At the GGA-PBE level, tungsten at the tantalum position in Mo1 N1 Ta1 (space group P4/nmm) (x_W = 25%) shows a unit cell dimension a of 3.077 Å, a c of 7.837 Å, a mean distance between the dopant and its 5 nearest neighbours of 2.214 Å and a ΔV$_{atom}$/V$_{atom}$ of -0.782 %. According to rev-vdW-DF2, tin at the vanadium position in Sb1 Se4 V1 (space group P-6m2) (biaxially strained by +2% in the ordered crystal's own (0001) plane, 1 out of 4) has a unit cell dimension a of 3.538 Å, a c of 13.05 Å, a mean distance between the dopant and its 6 nearest neighbours of 2.751 Å and a ΔV$_{atom}$/V$_{atom}$ of 0.618 %. At the GGA-PBE level, W substituting for Fe in hcp Fe (space group P63/mmc) (4.17% W) (remark: doubtful) shows a unit cell dimension a of 2.479 Å, a c of 3.926 Å, a mean distance between the dopant and its 12 nearest neighbours of 2.507 Å and a ΔV$_{atom}$/V$_{atom}$ of 2.753 %. According to GGA-PBE, Ge2 N4 Si1 (space group I-42d) has a unit cell dimension a of 6.787 Å and a c of 6.660 Å. At the r²SCAN level, silicon at the aluminum position in CuPt-ordered Ga$_{0.5}$Al$_{0.5}$As (space group R3m) (1 out of 7) shows a unit cell dimension a of 4.000 Å, a c of 19.75 Å, a mean distance between the dopant and its 4 nearest neighbours of 2.398 Å and a ΔV$_{atom}$/V$_{atom}$ of -0.032 %. According to GGA-PBEsol, niobium at the tantalum position (3-fold site) in N1 Ta1 (space group P-62m) (1 out of 18) has a unit cell dimension a of 5.185 Å, a c of 2.897 Å, a mean distance between the dopant and its 3 nearest neighbours of 2.046 Å and a ΔV$_{atom}$/V$_{atom}$ of -0.018 %. At the GGA-PBE level, NbV (space group Cmmm) shows a unit cell dimension a of 3.210 Å, a b of 4.642 Å, a c of 4.265 Å, a mass density of 7.516 g/cc, an average nearest-neighbor distance of 2.669 Å and a shortest interatomic distance of 2.669 Å. At the GGA-PBE level, ordered Ge$_{1.5}$Si$_{1.5}$N$_4$ (space group R3) shows a unit cell dimension a of 9.440 Å and a c of 5.796 Å. At the r²SCAN level, Ta substituting for Ti (site 1 of 2) in Ti4Co4SbAs3 (space group P-43m) (1 in 8) shows a unit cell dimension a of 5.657 Å, a mean distance between the dopant and its 4 nearest neighbours of 2.453 Å and a ΔV$_{atom}$/V$_{atom}$ of 0.729 %. According to GGA-PBE, Cd1 Pb1 S1 Se1 (space group R3m) has a unit cell dimension a of 4.139 Å and a c of 20.28 Å. According to GGA-PBEsol, Al3InGa2P3As3 (space group Cm) has a unit cell dimension a of 6.896 Å, a b of 11.95 Å and a c of 6.883 Å. At the GGA-PBE level, C2 Ge1 Pb3 (space group P3m1) shows a unit cell dimension a of 3.980 Å, a c of 10.30 Å, a mass density of 8.436 g/cc, an average nearest-neighbor distance of 2.397 Å and a shortest interatomic distance of 2.293 Å. According to GGA-PBEsol, sulfur at the phosphorus position (site 1 of 4) in ordered InP$_{0.8}$As$_{0.2}$ (space group R3m) (1 out of 16) has a unit cell dimension a of 4.206 Å, a mean distance between the dopant and its 4 nearest neighbours of 2.643 Å and a ΔV$_{atom}$/V$_{atom}$ of 0.873 %. At the r²SCAN level, oxygen at the nitrogen position (site 4 of 6) in ordered Al$_{1.5}$In$_{0.5}$BN$_3$ (space group P1) (x_O = 16.7%) shows a unit cell dimension a of 4.783 Å, a b of 5.238 Å, a c of 5.196 Å, a mean distance between the dopant and its 2 nearest neighbours of 1.637 Å and a ΔV$_{atom}$/V$_{atom}$ of 1.621 %. According to GGA-PBE, Co1 Cu1 (space group R-3m) has a unit cell dimension a of 2.501 Å, a c of 12.73 Å, a mass density of 8.844 g/cc, an average nearest-neighbor distance of 2.501 Å and a shortest interatomic distance of 2.501 Å. At the r2SCAN+D3(BJ) level, nitrogen at the oxygen position in O2 Zr1 (space group P-3m1) (x_N = 8.33%) shows a unit cell dimension a of 3.278 Å, a c of 4.551 Å, a mean distance between the dopant and its 3 nearest neighbours of 2.187 Å and a ΔV$_{atom}$/V$_{atom}$ of 0.325 %.